First-principles data

compound & case & method & remark & result \\
\hline
a 2-atom Ti cluster on Si(100)-(2×1), with one H on each dimer atom & lowest form found, including any reaction with the surface & rev-vdW-DF2 & the same calculation in r2SCAN+rVV10 missed its lab check; an atom lies within the surface; includes the cost of raising sunken adatoms to the surface; it reacts with the surface, and a lower structure may well be missing & binding energy per atom against isolated adatoms (positive if bound) 0.75 eV \\
Cu_5 cluster on the bare TiN(111) surface with Ti as the outermost layer & lowest-energy isomer identified, without surface reaction & r2SCAN+rVV10 & this method missed its lab check; a larger cell may hold a lower, longer shape; the slab's magnetism may be an artefact & binding energy per atom against isolated adatoms (positive if bound) 0.29 eV; energy per atom relative to the bulk metal 0.03 eV; binding energy per atom against free atoms (positive if bound) 4.10 eV; energy to split into adsorbed clusters of 3 and 2 atoms 0.43 eV \\